NbMo3SSe7 (Pm)
functional: rev-vdW-DF2
formation energy per atom: -0.8 eV/atom

SiSe2 (P-3m1), +1.5% biaxial strain in the (0001) plane
functional: LDA (VWN)
hole effective mass (harmonic mean over directions): 0.379 mₑ

PbCu2O3 (Cmmm)
functional: MACE-MPA-0 (machine-learned potential)
incompressibility: 81 GPa

AgCuHgGeS4 (I-4), -2% uniaxial strain along [100]
functional: HSE06
atomic volume: 22 Å³/atom

KFeO3 (Pm-3m), spins up-up-down
functional: PBEsol+SOC
magnetic moment: 0.3 μ_B/atom

C14H22Cl2Cu2N4O2 (P-1), at 4 GPa
functional: rVV10
theoretical Eg^dir: 0.843 eV

ordered Hg0.5Cd0.5Se0.5Te0.5 (Fmm2)
functional: r2SCAN
energy relative to the ordered P-4m2 structure: -0.637 meV/atom

IrPd2Ge4 (P-1)
functional: r2SCAN
electronic density of states near the Fermi level (within about 0.2 eV): 0.301 states/eV per atom

Ti4NbCo5 (P4/mmm), -1.6% biaxial strain in the (100) plane
functional: SevenNet-0 (machine-learned potential)
elastic strain energy: 0.889 meV/atom
mean in-plane stress (negative in compression): -0.656 GPa

SiGe (P63mc)
functional: PBEsol
c33: 179.2 GPa
c44: 48.89 GPa
Poisson's ratio νH in the Hill approximation: 0.215
calculated Vickers hardness (empirical relation): 8.612 GPa
aggregate compressional wave velocity VP: 6.317 km s⁻¹
transverse acoustic velocity vT in polycrystalline form: 3.805 km s⁻¹

Hf6RuRh (I4/mmm)
functional: MS-PBEl
electronic density of states near the Fermi level (within about 0.2 eV): 0.977 states/eV per atom

CuCN (R3m)
functional: r2SCAN+D3(BJ)
c44: 0.32 GPa

Hg3ZnSe2Te2 (R3m)
functional: LDA
formation energy per atom: -0.2 eV/atom

rock-salt GaTe (Fm-3m), +1.5% uniaxial strain along [001], other dimensions held
functional: LDA
theoretical band gap: 0.0 eV
expt.: unstrained GaTe (layered, C2/m): band gap = 1.8 eV (0 K)

RbGaBiH (P3m1)
functional: HSEsol
theoretical band gap: 0.4 eV

Rb2GeBr3Cl2I (P1), Cm order with 40% unlike pairs
functional: r2SCAN
strong-absorption onset (α = 10 μm⁻¹): 5.152 eV
spectral reflectance at 589 nm: 12.02 %
refractive index at a wavelength of 589 nm: 2.003
589 nm extinction coefficient: 0.297
refractive index at a wavelength of 193 nm: 2.050
193 nm extinction coefficient: 0.781

CoAg3 (Pm-3m)
functional: PBEsol
min. optical phonon freq. at Γ (imag. as negative): 114.9 cm-1

Hf3FeRh2 (P4/mmm)
functional: MACE-MPA-0 (machine-learned potential)
c44: 53.06 GPa
Poisson's ratio νH in the Hill approximation: 0.366
aggregate compressional wave velocity VP: 4.090 km s⁻¹
transverse acoustic velocity vT in polycrystalline form: 1.882 km s⁻¹
elastic-constant Debye temperature TD: 246.7 K

Cs2TlAlCl6 (Fm-3m), on the lattice of Cs2TlRhCl6
functional: PBEsol
Voigt–Reuss–Hill shear modulus: 9.93 GPa
Young's modulus (Voigt–Reuss–Hill average): 26.71 GPa
c11: 60.17 GPa
c12: 13.10 GPa
c44: 5.07 GPa

UPtP2 (P4/nmm)
functional: PET-OMat-S (machine-learned potential)
c11: 181.8 GPa
c12: 207.1 GPa
c13: 73.77 GPa
c33: 198.2 GPa
c44: 33.27 GPa

YScRh2Te2 (P-4m2)
functional: SCAN0
theoretical Eg^dir: 1.700 eV

Y3Co7Ru2 (R-3m)
functional: MACE-MPA-0 (machine-learned potential)
remark: without LO-TO splitting
top zone-centre optical mode: 242 cm-1

In3Ga4P6As (R3m), +3% biaxial strain in the (0001) plane, other dimensions held
functional: HSE06
nearest-neighbor distance averaged over all atoms: 2.462 Å
minimum distance from Ga to its nearest neighbors: 2.382 Å
distance from gallium to the furthest atom in its first coordination sphere: 2.519 Å

Ti2Ag5 (R-3m)
functional: EAM (force field)
atomic volume: 17 Å³/atom